With DFT (r2SCAN), we obtain for Ga on Ti's site at the top of the slip by 1/3[-12-10] on (10-10) in hexagonal Ti (space group No. 194) (remark: not checked against measurements; this method probably overstates the magnetism) a segregation energy (on the site nearest the fault plane, negative if bound) of 0.239 eV and a segregation energy (on the lowest site near the fault, negative if bound) of -0.181 eV.
With DFT (r2SCAN), we obtain for Ni on Pt's site at the top of the slip by 1/6[11-2] on (111) in cubic Pt (space group No. 225) (remark: not checked against measurements; this method probably overstates the magnetism) a segregation energy (on the site nearest the fault plane, negative if bound) of 0.072 eV, a segregation energy (on the lowest site near the fault, negative if bound) of -0.032 eV and a change in the fault energy per 1% of sites (estimated for a dilute random solution) of -2.5 mJ/m².
Calculations on Te on C's site at the intrinsic stacking fault on (111) in cubic C (space group No. 227) (charge 0) with r2SCAN (VASP) (remark: not checked against measurements; a lower structure may be missing) yield a segregation energy (on the site nearest the fault plane, negative if bound) of -1.119 eV and a change in the fault energy per 1% of sites (estimated for a dilute random solution) of -49.2 mJ/m².
With PBEsol on r2SCAN geometries, we obtain for the Zr vacancy at the coherent twin boundary through the cations on (111) in cubic zirconium nitride (ZrN) (space group No. 225) (remark: not checked against measurements; the reference site may not be converged) a segregation energy (on the site nearest the fault plane, negative if bound) of 0.715 eV and a segregation energy (on the lowest site near the fault, negative if bound) of 0.157 eV.
Calculations on Br on S's site at the intrinsic stacking fault on (111) in cubic zinc sulfide (ZnS) (space group No. 216) (charge +1) with HSE06 on r2SCAN geometries (remark: not checked against measurements) yield a segregation energy (on the site nearest the fault plane, negative if bound, from the side of the polar fault on which the guest's energy is lower) of 0.007 eV and a segregation energy (on the lowest site near the fault, negative if bound, from the side of the polar fault on which the guest's energy is lower) of -0.010 eV.
With r2SCAN+rVV10 on rescaled rev-vdW-DF2 geometries, we obtain for Mg in place of one Si atom 2.6 Å below the Si/Ti-terminated Ti5Si3(0001) surface (remark: the same calculation in rev-vdW-DF2 missed its lab check on pure metals; the slab may have a lower magnetic state; run without spin, though it may be magnetic; reference state: run without spin, though it may be magnetic) a segregation energy (from the like site 5.1 Å deep, negative if this site is favored) of -0.19 eV.
With PBEsol on r2SCAN geometries, we obtain for Ti on Re's site at the I2 stacking fault on (0001) in Re (space group P63/mmc) (remark: not checked against measurements) a segregation energy (on the site nearest the fault plane, negative if bound) of -0.454 eV.
Calculations on Ir on Ag's site at the coherent twin boundary on (111) in cubic Ag (space group No. 225) with RPBE on rescaled r2SCAN geometries (VASP) (remark: not checked against measurements) yield a segregation energy (on the site nearest the fault plane, negative if bound) of 0.024 eV and a segregation energy (on the lowest site near the fault, negative if bound) of 0.017 eV.